DFT results

[rev-vdW-DF2] SiH4 adsorbed on a bare TiC(100) slab, coverage 0.82 per nm², reacted: split into SiH3 (on C and Ti) and H (on C), 1 Si-H bond opened (remark: the same calculation in r2SCAN+rVV10 missed its lab check; other products may be lower): reactive adsorption energy relative to the gas-phase molecule (negative = exothermic) = -1.81 eV
[scalar-relativistic MP2] isolated neutral Ti–Ba atom pair, lowest electronic state found, head-on collision, by centre-of-mass energy (remark: not checked against measurements; less sure, as one determinant describes the pair poorly): distance of closest approach r_0 at E = 10 eV = 1.712 Å, distance of closest approach r_0 at E = 30 eV = 1.447 Å
[DFT (r2SCAN)] melt-quenched amorphous InGaZnO4 (quench rate 3 K/ps), Zn atom (bonded to 4 O; 3.53 Å from the defect) at interstitial H (charge +1; as a hydroxyl; nearest metals In at 2.6 Å, Zn at 2.6 Å, In at 2.6 Å, Ga at 2.7 Å and Zn at 2.9 Å) (remark: not checked against measurements; a learned potential made the glass; includes a lasting rearrangement of the glass; without the cell's charged background, about 0.2 eV higher per unit of positive charge; with the core hole its sign may differ): initial-state zinc 1s core-electron binding energy minus its mean value in the film without defects = -0.37 eV, initial-state ΔBE(Zn 1s) vs. the same atom without the defect = -0.06 eV
[LAK on r2SCAN geometries] amorphous phase of In-Ga-Zn-O with 2:2:1 cation stoichiometry, O atom (neighbours Ga at 1.84 Å (which has 4 O), Zn at 1.88 Å (4 O), In at 2.13 Å (5 O); 3.94 Å from the defect) at interstitial H (charge -1; as H on metal; nearest metals Zn at 1.7 Å, Ga at 1.7 Å, Ga at 3.1 Å, Ga at 3.4 Å and Zn at 3.5 Å) (remark: such values missed their lab check; a learned potential made the glass; usually not the lowest form at this charge): C_Q (e²qQ/h) of ¹⁷O = 3.53 MHz, asymmetry parameter of the nuclear quadrupole interaction = 0.39